First-principles data

bixbyite In$_{2}$O$_{3}$, fluorine interstitial defect next to hafnium on the indium site ($\mathrm{F_{i}}$–$\mathrm{Hf_{In}}$), charge +1, spin 1/2, on the In site with 6 O at a mean 2.19 Å, about C1 symmetry, nucleus: In with 6 O at 2.09 to 2.23 Å, 2.13 Å from the atom with the most spin by PBEsol on HSE06 geometries (remark: a lower, rearranged state exists; the isotropic part lacks core polarization) -> ¹¹⁵In isotropic hyperfine constant -88.9 MHz, anisotropic ¹¹⁵In hyperfine interaction constant b (A∥ = a + 2b) -1.97 MHz